{"formula": "FeGa₃", "sg": "P4₂/mnm", "case": "lithium atom occupying an iron lattice site, 1 in every 8 substituted", "xc": "SevenNet-l3i5 (machine-learned potential)", "ΔE_sub [eV]": 0.90}
{"formula": "hexagonal diamond Si(10-11) surface", "sg": "P6₃/mmc", "case": "H-terminated 10.3 Å slab", "xc": "HSE06", "calculated minimum vertical band gap [eV]": 1.785, "excess energy per unit surface area vs. the bulk and free H₂ molecules [J/m²]": 0.274, "experimental value": "bulk Si (diamond, Fd-3m): smallest direct gap = 3.4 eV (approximate)"}
{"formula": "Mg₂ZnS₂Se(100) surface", "sg": "Cmc2₁", "case": "film thickness 11.9 Å", "xc": "HSE06", "VBM depth below vacuum [eV]": 6.61}
{"formula": "Li₂Ba₂SbBi", "sg": "P-6m2", "xc": "PET-OMat-S (machine-learned potential)", "minimum optical phonon frequency ω_min at the Γ point (imaginary modes negative) [cm^-1]": 55.65}